First-principles data

According to ωB97M-V/C-PCM//B3LYP-D4, the aqueous cleavage of the Si-O bond of SiF3-OSi(OH)3 (a cluster model of SiO2) by H3PO4 (6 further explicit waters, etchant at 1 mol/L, associative path) (remark: this method missed its lab check; the change with temperature is unreliable; a lower path may exist) has a per-bond log10 TST rate (rate in s⁻¹) for 1 M etchant at T = 80 °C of 3.0 and a per-bond log10 TST rate (rate in s⁻¹) for 1 M etchant at T = 160 °C of 2.6.
At the r²SCAN on HSE06 geometries level, a Ca-on-Ga substitution next to a Si-on-Ga substitution in alpha-GaN (charge +1, spin 1/2, about C1 symmetry, nucleus: N with 3 Ga at 1.96 to 1.98 Å and 1 Ca at 2.26 Å, with the most spin) shows a CQ(¹⁴N) of 2.80 MHz and a spin density integrated over the atom's Voronoi cell of 0.642 electrons.
According to r²SCAN ΔSCF on r²SCAN+rVV10 geometries, a C atom (in C7H11NZr; bonded to H, 2 C and Zr; one of 5 alike) of the adsorbed product of the step O-H* + O-Zr(C5H5)(NMe2)2* → (O)2Zr(C5H5)(NMe2)* + HNMe2 (earlier: ZrCp(NMe2)3 binds at O-H and loses NMe2 as HNMe2) on hydroxylated monoclinic ZrO2(-111) surface (4.5 bridging OH/nm²) (0.75 nm⁻² coverage) (remark: its lab check passed, but had no case like this; the product may have lower forms) has a C 1s core ionization energy (relative to the vacuum level of the surface with no adsorbate, calibrated using one experimental peak) of 289.02 eV.
According to HSE06 on r²SCAN+rVV10 geometries, barium-doped tetragonal Hf0.5Zr0.5O2 (space group P42/nmc) with Ba on 3.12% of its cation sites and compensating vacancies on 1.56% of its O sites (in-plane cell vectors of the polar phase's (001) plane scaled by +1% biaxial strain, own orientation of lowest energy, one special quasi-random Zr16Hf15BaO63 cell) (remark: not checked against measurements; the tetragonal cell is distorted, and is tetragonal only on average) has a theoretical band gap Eg (counting any defect levels) of 5.7 eV.
At the optB86b-vdW on r²SCAN geometries level, vacancy-mediated migration of Pt in NV (#187) (on the N sublattice, in a pair with one N vacancy) (remark: not checked against measurements; an upper bound; activation energies built on it missed their lab check) shows a barrier to long-range 3D migration of 3.61 eV and an energy of the highest solute–vacancy exchange transition state above the lowest-energy solute–vacancy pair of 1.41 eV.
According to LAK with a full core hole on r²SCAN geometries, an O atom (neighbours Ga at 1.86 Å (which has 4 O), Zn at 1.97 Å (4 O), Zn at 2.01 Å (4 O), Zn at 2.34 Å (4 O); 1.54 Å from the defect) at an O vacancy (charge +2; the missing O was bonded to 2 Ga and 2 Zn; nearest metals Zn at 1.6 Å, Zn at 2.1 Å, Ga at 2.4 Å, Ga at 2.9 Å and Zn at 3.1 Å) in amorphous gallium-zinc oxide (1:2 Ga:Zn) (broadening = 1 eV, energy calibrated to expt. ZnO peak) (remark: such values missed their lab check; a learned potential made the glass; includes a lasting rearrangement of the glass) has a leading-edge position of the O K-edge XAS at σ_abs = 0.25 Mb of 532.25 eV, a normalized first moment of the O K-edge XAS spectrum over 528–548 eV of 538.36 eV, a photon energy of the 1st of 3 absorption maxima at the oxygen K edge of 533.8 eV, an energy of the 2nd of 3 peaks in the O K-edge XANES of 537.4 eV and an O K-edge XANES peak position (peak 3 of 3) of 542.3 eV.
At the r²SCAN+rVV10 level, the reaction O-SiH(NMe2)2* + H2O → O-SiH(NMe2)(OH)* + HNMe2 (co-reactant's ligand exchange; following O-H* + SiH(NMe2)3 → O-SiH(NMe2)2* + HNMe2; the grafted Si is bonded to one O of the surface) on hydroxylated m-HfO2(-111) with 2.3 terminal and 2.3 bridging OH per nm² (1.31 nm² supercell) shows a slab HOMO energy vs. vacuum after reaction (any gas-phase product removed) of -6.40 eV, a vacuum-aligned lowest empty level of the slab after reaction and purge of any gaseous product of -1.92 eV and a difference in surface-normal dipole per cell, reacted surface without any gaseous product minus the step's starting surface (positive towards the vacuum) of -0.20 e Å.
According to r²SCAN with a full core hole, an O atom (neighbours Ga at 1.83 Å (which has 4 O), Zn at 1.98 Å (4 O), In at 2.25 Å (5 O)) in amorphous In-Ga-Zn oxide (In:Ga:Zn = 2:1:2) (defect-free, quenched sample 7, 1 eV broadening, energy scale calibrated to ZnO's measured peak) (remark: not checked against measurements; a learned potential made the glass) has an absolute height of the 1st of 3 peaks in the oxygen K-edge absorption spectrum of 0.91 Mb, an O K-edge absorption cross section at the 2nd of 3 peaks of 1.02 Mb and a maximum cross-section of the 3rd of 3 peaks in the O K-edge absorption spectrum of 0.46 Mb.
At the rev-vdW-DF2 level, the reaction Hf(N(CH3)2)4(NH3)* → Hf(HN(CH3)2)(N(CH3)2)3(NH2)* on Hf/N-terminated HfN(100) (remark: this method puts whole depositions too far uphill) shows a reaction energy at infinite separation of the adsorbed species of -1.07 eV.
According to r²SCAN on r²SCAN+rVV10 geometries, a C atom (in C4H12N2Si; bonded to 3 H and N; one of 4 alike) of reacted SiH2(NMe2)2 (split into C4H12N2Si (on Ir and O), H (on O) and H (on Ir)) on p(2×2)-O/Ir(111) (0.25 ML, fcc hollow) (0.98 nm⁻² coverage) (remark: other products may be lower; the hole is probably overscreened in this small cell) has a Bader atomic charge q(C) in the core-hole final state, hole charge counted of -0.77 e and an increase in the adsorbate's Bader electron population with the core hole (an overestimate of the charge transfer) of 0.52.
According to r²SCAN on r²SCAN+rVV10 geometries, intact adsorbed iPrOH on pristine In0.5Ga0.5As(110) (0.69 nm⁻² coverage) (remark: the alloy is an ordered stand-in) has a change in vacuum level on adsorption (after minus before) of -0.60 eV.
At the r²SCAN+rVV10 level, the band of the symmetric C-H stretch of CH3 bonded to C (mixed with the symmetric C-H stretch of CH2 bonded to two C; one mode per cell) at the reacting site before the step O-H* + O-Si(nPr)Cl2* → (O)2Si(nPr)Cl* + HCl (earlier: Si(nPr)Cl3 binds at O-H and loses Cl as HCl) on OH-terminated amorphous SiO2 (4.1 OH nm⁻²) (cell area 1.5 nm²) (remark: one small patch, and a learned potential made the glass) shows an average length of the stretching bonds of 1.093 Å, a k∥ (Cartesian, interatomic, along the bond) of 29.8 eV/Å² and a share of the assigned vibration in the band of 74 %.
At the PBEsol on r²SCAN geometries level, vacancy-mediated migration of Sb in AlSc (#221) (substitutional on the Sc site, paired with a Sc vacancy, chemical potentials limited by the elemental phases or spontaneous vacancy formation, competing compounds neglected) (remark: the same calculation in r2SCAN missed its lab check; the whole cell distorts, so it may depend on the cell's size; may not be converged with the cell's size; an upper bound; diffusion in real samples may be far faster) shows an activation energy of diffusion with equilibrium vacancies, Sc-rich of 1.92 eV and an activation energy of diffusion with equilibrium vacancies, Al-rich of 0.99 eV.
At the ωB97M-V/C-PCM//B3LYP-D4 level, the Ge-Ge bond-breaking attack of HF2⁻(aq) on the GeH2(GeH3)-GeH3 cluster model of germanium (extra explicit H2O: 4, etchant: 1 mol/L, pathway: direct, no adduct) (remark: this method missed its lab check; the change with temperature is unreliable; rough, as its top isn't a saddle; ωB97M-V's barriers for Ge and SiGe are far above those from measured etch rates) shows a per-bond log10 TST rate (rate in s⁻¹) for 1 M etchant at T = 80 °C of -9.8.
According to DD-PBE0 on HSE06 geometries, Ir on Ga's site in InGaZnO4 (P2/m) (Ga and Zn ordered in rows, charge 0, spin 1, about Cs symmetry, nucleus: O with 2 Zn at 1.96 Å, 1 Ga at 2.04 Å and 1 Ir at 2.10 Å, 2.1 Å from the atom with the most spin) has a Fermi contact hyperfine coupling a_iso of ¹⁷O of -47.1 MHz, an electron–nuclear dipolar coupling constant T for ¹⁷O (A∥ = A_iso + 2T) of -8.10 MHz, a ¹⁷O CQ of -2.48 MHz and a spin density integrated over the atom's Voronoi cell of 0.200 electrons.
At the GGA-PBEsol level, wurtzite ZnO containing 25 at.% cadmium relative to total cations (uniform switching path through layered-hexagonal, (0001) film, ε_biax = +1%, one quasirandom Zn36Cd12O48 cell) (remark: not checked against measurements) shows a ferroelectric switching barrier of 183.2 meV per formula unit, an energy of the switched state referenced to the as-built state, dopants staying on the same sites of 0.6 meV per formula unit and a switched charge density along c divided by two (Ps) of 75.3 μC/cm2.